Calculated properties

- GeH4 adsorbed on fluorinated rutile TiO2(110), with 5.2 terminal F and 5.2 bridging F per nm², coverage 0.87 per nm², reacted: split into GeH2F2 (with F2 from the surface, unbound) and H2 (unbound), 2 Ge-H bonds opened and 1 H-H bond formed: HSE06-D3//r2SCAN+rVV10 (remark: not checked against measurements; electrons probably enter the slab's conduction band, so it's sensitive to the cell and method; depends on the slab's thickness; the surface is metastable, as it has a lower form; other products may be lower) reactive adsorption energy E$_{ads}$ vs. gas-phase adsorbate (more negative = stronger binding) -0.62 eV
- SiHCl3 adsorbed on bare GaAs(110), coverage 0.74 per nm², reacted: split into SiHCl2 (on As) and Cl (on Ga), 1 Si-Cl bond opened: HSE06-D3//r2SCAN+rVV10 (remark: the same calculation in r2SCAN+rVV10 missed its lab check; other products may be lower) reactive adsorption energy E$_{ads}$ vs. gas-phase adsorbate (more negative = stronger binding) -1.44 eV